Calculated properties

r²SCAN predicts that BaSrCa2Zn4Si4 (C2/m) has an average distance from the Si site to its 3 nearest neighbors of 2.458 Å.